DFT results

[LAK] Y-124 (Y-124): C33 = 190 GPa, C44 = 16.2 GPa, C66 = 56.4 GPa